DFT results

Li₃P₁₁ [Cm] was studied in r²SCAN shifted to the HSE06 gap, where its refractive index at long wavelengths equals 2.72, its electronic permittivity equals 7.40, its refractive index at 589 nm equals 3.03, its birefringence at long wavelengths equals 0.135, its birefringence at 589 nm equals 0.294 and its onset of direct absorption at 1 per μm equals 2.25 eV.

Within r²SCAN+rVV10 shifted to the HSE06 gap, Ag₂CdSnSe₂S₂ [C2] is found to have a refractive index at long wavelengths of 2.69, an electronic permittivity of 7.23, a refractive index at 589 nm of 2.81, a birefringence at long wavelengths of 0.098, a birefringence at 589 nm of 0.267 and an onset of direct absorption at 1 per μm of 1.05 eV.

Within r²SCAN+rVV10 shifted to the HSE06 gap, ordered MgTe₀.₂₅Se₀.₅S₀.₂₅ [P4̄m2] is found to have a refractive index at long wavelengths of 2.13, an electronic permittivity of 4.54, a refractive index at 589 nm of 2.22, a birefringence at long wavelengths of 0.015, a birefringence at 589 nm of 0.019 and a Abbe number of 17.

Er(IO₃)₃ [P2₁/c] was studied in r²SCAN shifted to the HSE06 gap, where its refractive index at long wavelengths equals 1.99, its electronic permittivity equals 3.97, its refractive index at 589 nm equals 2.04, its birefringence at long wavelengths equals 0.098, its birefringence at 589 nm equals 0.108 and its Abbe number equals 29.

Cr₄OF₁₁ [P1̄] was studied in r²SCAN+U shifted to the HSE06 gap, where its refractive index at long wavelengths equals 1.76, its electronic permittivity equals 3.10, its refractive index at 589 nm equals 1.84, its birefringence at long wavelengths equals 0.323, its birefringence at 589 nm equals 0.468 and its onset of direct absorption at 1 per μm equals 2.77 eV.

β-manganese(IV) oxide [P4₂/mnm] was studied in r²SCAN+U shifted to the HSE06 gap, where its refractive index at long wavelengths equals 2.82, its electronic permittivity equals 7.94, its refractive index at 589 nm equals 3.19, its birefringence at long wavelengths equals 0.129, its birefringence at 589 nm equals 0.019 and its onset of direct absorption at 1 per μm equals 2.31 eV. Experimentally, MnO2 (P42/mnm) has a refractive index of 2.4 (pyrolusite, at 589 nm).

Tl₄Bi₂S₅ [Pnma] was studied in r²SCAN shifted to the HSE06 gap with spin–orbit coupling, where its refractive index at long wavelengths equals 3.70, its electronic permittivity equals 13.7, its refractive index at 589 nm equals 4.38, its birefringence at long wavelengths equals 0.062, its birefringence at 589 nm equals 0.267 and its onset of direct absorption at 1 per μm equals 1.19 eV.

Na3I2Br [Immm] was studied in r²SCAN+rVV10 shifted to the HSE06 gap, where its refractive index at long wavelengths equals 1.80, its electronic permittivity equals 3.25, its refractive index at 589 nm equals 1.85, its birefringence at long wavelengths equals 0.001, its birefringence at 589 nm equals 0.001 and its Abbe number equals 28.

alpha-bismuth sesquioxide [P2₁/c] was studied in r²SCAN shifted to the HSE06 gap, where its refractive index at long wavelengths equals 2.39, its electronic permittivity equals 5.71, its refractive index at 589 nm equals 2.51, its birefringence at long wavelengths equals 0.110, its birefringence at 589 nm equals 0.124 and its Abbe number equals 16. Measurements on it find a refractive index of 2.42 (α (bismite), at 589 nm).

Rb2Ac2PaS6 [C2/m] was studied in r²SCAN+rVV10 shifted to the HSE06 gap, where its refractive index at long wavelengths equals 2.02, its electronic permittivity equals 4.10, its refractive index at 589 nm equals 2.15, its birefringence at long wavelengths equals 0.145, its birefringence at 589 nm equals 0.244 and its onset of direct absorption at 1 per μm equals 2.24 eV.

Within r²SCAN shifted to the HSE06 gap, Sr₅B₄TeO₁₄ [P4/mnc] is found to have a refractive index at long wavelengths of 1.74, an electronic permittivity of 3.01, a refractive index at 589 nm of 1.75, a birefringence at long wavelengths of 0.043, a birefringence at 589 nm of 0.046 and a Abbe number of 57.

SmMnSbO [P4/nmm] was studied in r²SCAN shifted to the HSE06 gap, where its refractive index at long wavelengths equals 3.14, its electronic permittivity equals 9.88, its refractive index at 589 nm equals 3.77, its birefringence at long wavelengths equals 0.202, its birefringence at 589 nm equals 0.000 and its onset of direct absorption at 1 per μm equals 1.45 eV.